Simulation summary

Task: estimate the r²SCAN+rVV10 result for the reaction B-N + H2O → B-OH + H-N of one molecule with one B-N bond in SiBCN (amorphous, 8 at% H, model formula Si28B24N54C8H10) (at one 1.49 Å bond picked as typical, with the attacked B bonded to 2 N and 1 C, and the leaving N to 1 B and 2 Si at angles of 104° and 129° to the bond, at the transition state) (remark: the glass is a bond-switching model).
Answer: Bader charge of the attacked B 2.22 e, Bader charge of the leaving N -2.13 e, Bader charge of the molecule's O -1.33 e and Bader charge of the transferred H 0.54 e

Q: What does DFT-PBEsol give for the Σ5 (790)/(11 -3 0)[001] asymmetric tilt grain boundary in bcc Ta (remark: not checked against measurements)?
A: The work of separation is 4.00 J/m².